Simulation summary

Compound & Symmetry & System & Theory & Remark & Result \\
\hline
ordered MgGe$_{0.5}$Si$_{0.5}$P$_2$ & I$\bar{4}$ & - & DFT-PBEsol & - & electron effective mass 0.40 m_e \\
ramsdellite TiO2 & Pnma & at 10 GPa & PET-OMAD-S (machine-learned potential) & - & lowest optical phonon at the zone centre (negative if imaginary) 97.17 cm⁻¹ \\
ZrNbMoP3 & R3 & on the lattice of TaNbMoP3 & DFT-HSE06 & - & calculated band gap 0.00 eV \\
ordered In$_{0.4}$Ga$_{0.6}$P$_{0.4}$As$_{0.6}$ & R3m & - & r2SCAN+D3(BJ) & - & calculated smallest direct gap 0.542 eV \\
Hf$_2$TiSSe$_5$ & P3m1 & - & HISS & - & calculated smallest direct gap 1.230 eV \\
MoPtAl$_2$ & P4/mmm & (001)-plane biaxial strain: -3%, cell clamped out of plane & DFT-r2SCAN & without LO-TO splitting & highest zone-center phonon 397 cm-1 \\
ordered Al$_2$Hf$_{0.5}$Ti$_{0.5}$O$_5$ & Amm2 & - & r2SCAN+D3(BJ)-ATM & - & volume 10.5 Å³/atom \\
Fr$_2$LuInI$_6$ & Fm$\bar{3}$m & - & LDA (VWN) & - & calculated band gap 2.39 eV \\